Calculated properties

formula, system, method, remark, result
amorphous Ga-Zn oxide (Ga:Zn = 1:2), "Zn atom (bonded to 4 O; 3.92 Å from the defect) at an O vacancy (charge 0; the missing O was bonded to 1 Ga and 3 Zn; nearest metals Zn at 1.4 Å, Ga at 1.7 Å, Zn at 2.5 Å, Zn at 2.7 Å and Zn at 2.8 Å)", LAK on r²SCAN geometries, such values missed their lab check; a learned potential made the glass, quadrupole coupling C_Q of ⁶⁷Zn 30.7 MHz
clean Ru(0001) surface, "Hf atom (bonded to H and 8 C, and to 4 Ru of the surface) of intact adsorbed HfCp2Me2, θ = 0.99 nm⁻²", r²SCAN+rVV10, "partly dissociated, with a bond stretched by over 18%", bond length Hf-H 2.17 Å; shortest bond length Hf-C 2.43 Å; longest bond length Hf-C 2.76 Å; shortest bond length Hf-Ru (to the surface) 2.60 Å; longest bond length Hf-Ru (to the surface) 3.35 Å; height above the adsorbate-free surface's top heavy atom 2.3 Å